Computed values

Within r2SCAN, TiTa2AlC2 (P63/mmc) is found to have a reflectance at a wavelength of 450 nm of 46 %, a reflectance at a wavelength of 550 nm of 51 %, a reflectance at a wavelength of 633 nm of 52 % and a reflectance at a wavelength of 650 nm of 53 %.
Mg3Pt12Ga (P4/mmm) was studied in r2SCAN, where its minimum platinum–gallium bond distance d_min equals 2.76 Å, its NN Pt–Pt separation equals 2.76 Å and its minimum magnesium–platinum bond distance d_min equals 2.77 Å.
Within r2SCAN+rVV10, tetragonal cesium americium chloride (Cs2AmCl6) (I4/mmm, tetragonal) is found to have a formation energy of -2.2 eV atom⁻¹.
tetragonal Cr3NiRh4 intermetallic (I4/mmm, tetragonal) was studied in r2SCAN, where its average atomic basin volume of chromium from Bader analysis equals 10.1 Å³, its average atomic basin volume of nickel from Bader analysis equals 11.2 Å³ and its average atomic basin volume of rhodium from Bader analysis equals 16.0 Å³.
monoclinic barium erbium antimonide (Ba3ErSb3) (C2/c, monoclinic) was studied in r2SCAN+rVV10, where its minimum erbium–antimony bond distance d_min equals 3.03 Å and its minimum barium–antimony bond distance d_min equals 3.33 Å.
Within r2SCAN, tetragonal ScTa4Mn5 intermetallic (P4/mmm, tetragonal) is found to have a 3d-projected local density of states at the Fermi level per eV per scandium atom of 1.19, a 5d-projected local density of states at the Fermi level per eV per tantalum atom of 0.28 and a 3d-projected local density of states at the Fermi level per eV per manganese atom of 0.44.
NaWF6 (C2/m) was studied in r2SCAN+U, where its net magnetic moment μ equals 0.1 μ_B/atom.
Within r2SCAN, La2RhZn5 (Cmcm) is found to have a reflectance at a wavelength of 450 nm of 56 %, a reflectance at a wavelength of 550 nm of 59 %, a reflectance at a wavelength of 633 nm of 64 % and a reflectance at a wavelength of 650 nm of 65 %.
monoclinic lithium copper ruthenium oxide (LiCu3Ru2O6) (C2/m, monoclinic) was studied in HSE06, where its calculated smallest direct gap equals 1.60 eV.
Within r2SCAN+rVV10 shifted to the HSE06 gap, monoclinic C8H12HgN2S2 (C2/c, monoclinic) is found to have a refractive index at 589 nm at 39° to the c axis of 1.91, a refractive index for 589 nm light polarised parallel to the b-axis of 2.07 and a 589 nm refractive index along an indicatrix axis inclined at 50° to a of 2.30.
Within r2SCAN, rhombohedral manganese scandium zirconium sulfide (MnSc2ZrS6) (R3, rhombohedral) is found to have a shear modulus of 35.5 GPa, an E of 93.2 GPa, a Poisson coefficient of 0.31, a density of 3.39 g/cm^3, a modulus of hydrostatic compression of 82.9 GPa and a universal anisotropy index (5G_V/GR + KV/KR − 6) of 0.06.
orthorhombic CuScOS (P2221, orthorhombic) was studied in r2SCAN, where its energy above the ground-state hull equals 123 meV atom⁻¹, its cohesion energy equals 5.48 eV atom⁻¹ and its density equals 3.73 g/cm^3.
SrLaZn2 (P4/mmm) was studied in r2SCAN, where its CIE 1976 lightness equals 84, its CIE a* equals -8, its color parameter b* equals 8 and its CIELAB chroma equals 11.
η-carbide-type Ti4Ni2O was studied in r2SCAN, where its absorptive part of the interband relative permittivity at 0.5 eV equals 56, its absorptive part of the interband relative permittivity at 0.75 eV equals 40, its absorptive part of the interband relative permittivity at 1 eV equals 34, its absorptive part of the interband relative permittivity at 1.25 eV equals 30, its absorptive part of the interband relative permittivity at 1.5 eV equals 22 and its absorptive part of the interband relative permittivity at 2 eV equals 19.
Within r2SCAN+U, sodium vanadium jarosite (NaV3(SO4)2(OH)6) is found to have a C11 of 148 GPa, a C12 of 44.2 GPa, a C13 of 36.8 GPa, a C33 of 65.9 GPa, a C44 of 36.8 GPa and a C14 of -3.2 GPa.
triclinic C15H13BrN2 (P-1, triclinic) was studied in r2SCAN+rVV10, where its C44 equals 2.8 GPa, its C55 equals 8.7 GPa, its C66 equals 3.2 GPa, its C14 equals 0.7 GPa, its C15 equals 2.2 GPa and its C16 equals 0.3 GPa.
monoclinic C6O3N6 (P21, monoclinic) was studied in r2SCAN with spin–orbit coupling, where its spin splitting ΔEVB equals 0.00 meV and its spin-splitting energy ΔE (CB) equals 0.00 meV.
Within r2SCAN, monoclinic Ti4CN (P21/c, monoclinic) is found to have a K0 of 205 GPa.
monoclinic palladium tin phosphide (PdSn4P2) (P2/m, monoclinic) was studied in r2SCAN+rVV10, where its volume-normalized absorption cross section of a small nanosphere in water (400–700 nm) equals 12 μm²/μm³ and its volume-normalized absorption cross section of a small nanosphere in water (700–1350 nm) equals 5.7 μm²/μm³.
Within r2SCAN, monoclinic La2Mo2Ge2C (C2/m, monoclinic) is found to have a CIE 1976 lightness of 75, a CIE a* of 1, a color parameter b* of 0.00 and a CIELAB chroma of 1.
tetragonal strontium tin fluoride (Sr5Sn3F) (I4/mcm, tetragonal) was studied in HSE06, where its calculated band-gap energy equals 0.0 eV.
Within r2SCAN, the 121Sb Mössbauer spectrum of BaAl2Sb2O7 (R32) is found to have an isomer shift at Sb nuclei (InSb standard) of -1.59 mm/s, a quadrupole coupling eQV_zz at the Sb site of 15.14 mm/s, a zz component of the Sb electric-field-gradient tensor in its principal axis system of -34.5 ×10²¹ V/m² and a η of the EFG at Sb of 0.00.
Within r2SCAN, rhombohedral sodium silver rhodium fluoride (NaAg2RhF6) (R-3, rhombohedral) is found to have an energy separation between the two highest valence bands of 0.00 eV.
Within r2SCAN, tetragonal strontium rhodium titanium oxide (Sr8Rh3TiO16) (I-42m, tetragonal) is found to have a net magnetic moment μ of 0.1 μ_B/atom.